Q: What does DFT-LDA give for Cu₃Ge₂SiTi₃ in P6̄2m (constrained to the Sc₃Cu₃SiGe₂ lattice)?
A: The density of states within about 0.2 eV of the Fermi energy is 0.876 states/eV per atom.

Q: What does GGA-PBEsol give for In₂ZnZr in P4/mmm (external pressure of 1.5 GPa)?
A: The density of states within about 0.2 eV of the Fermi energy is 0.253 states/eV per atom and the average vF is 8.541 10⁵ m/s.

Q: What does HSE06 hybrid DFT give for Ta2NbMo3 in P4/mmm?
A: The density of states within about 0.2 eV of the Fermi energy is 0.611 states/eV per atom.

Q: What does HSE06 hybrid DFT give for ZrAuCu4 in F-43m (+1.6% biaxial strain in the (111) plane)?
A: The density of states within about 0.2 eV of the Fermi energy is 0.416 states/eV per atom, the energy difference ΔE with respect to the unstrained lattice is 5.946 meV atom⁻¹ and the mean biaxial stress (tension positive) is 4.070 GPa.

Task: estimate the r²SCAN+SOC result for Sr₂Y in R3̄m (constrained to the Sr₂Ca lattice).
Answer: density of states within about 0.2 eV of the Fermi energy 2.308 states/eV per atom and average vF 1.727 10⁵ m/s

Q: What does HSE06 hybrid DFT give for CaLaNb₂O₆ in R32?
A: The density of states within about 0.2 eV of the Fermi energy is 0.374 states/eV per atom.

Task: estimate the GGA-PBEsol result for Mg₃SnTe₄ in R3̄m.
Answer: density of states within about 0.2 eV of the Fermi energy 0.057 states/eV per atom

Task: estimate the HSE12 result for BaNi₂P₂ in I4/mmm (+1.2% equibiaxial strain in (001)).
Answer: density of states within about 0.2 eV of the Fermi energy 0.417 states/eV per atom, energy difference ΔE with respect to the unstrained lattice 2.933 meV atom⁻¹ and mean biaxial stress (tension positive) 2.198 GPa

Q: What does r²SCAN-L give for B₂Rh₂Zn in I4/mmm?
A: The density of states within about 0.2 eV of the Fermi energy is 0.251 states/eV per atom.

Q: What does GGA-PBEsol give for BaCuGe2 in R-3m (on the lattice of BaPdGe2) (remark: doubtful: the average over energy may be far from the value at the Fermi level itself, and can even change the other way)?
A: The density of states within about 0.2 eV of the Fermi energy is 0.473 states/eV per atom.

Q: What does HSE06 hybrid DFT give for Nb5Cu in P4/mmm?
A: The density of states within about 0.2 eV of the Fermi energy is 0.846 states/eV per atom.

Task: estimate the HSE06 hybrid DFT result for Ga₂ZnZr in P4/mmm.
Answer: density of states within about 0.2 eV of the Fermi energy 0.230 states/eV per atom, average vF 9.071 10⁵ m/s, Hill-averaged shear modulus GH 73.36 GPa, Young's modulus (Voigt–Reuss–Hill average) 179.8 GPa, elastic constant C11 202.8 GPa and elastic constant C12 57.59 GPa

Task: estimate the HSE06 hybrid DFT result for AlC₂InTi₄ in P6̄m2.
Answer: density of states within about 0.2 eV of the Fermi energy 0.233 states/eV per atom

Q: What does r2SCAN meta-GGA give for PdTa in P4/nmm (+1.5% equibiaxial strain in (001))?
A: The density of states within about 0.2 eV of the Fermi energy is 0.507 states/eV per atom, the average vF is 4.714 10⁵ m/s, the energy difference ΔE with respect to the unstrained lattice is 6.970 meV atom⁻¹ and the mean biaxial stress (tension positive) is 4.557 GPa.

Q: What does GGA-PBEsol give for C₂Nb₃Si₂V in Pm?
A: The density of states within about 0.2 eV of the Fermi energy is 0.503 states/eV per atom, the Hill-averaged shear modulus GH is 96.81 GPa, the Young's modulus (Voigt–Reuss–Hill average) is 249.4 GPa, the νH is 0.288, the polycrystalline longitudinal sound velocity is 7.081 km/s and the transverse elastic wave velocity in the polycrystal is 3.864 km/s.

Task: estimate the r2SCAN meta-GGA result for Au₂Ba₃PtSb₃ in R32 (constrained to the Ba₃PtAu₂As₃ lattice).
Answer: density of states within about 0.2 eV of the Fermi energy 0.179 states/eV per atom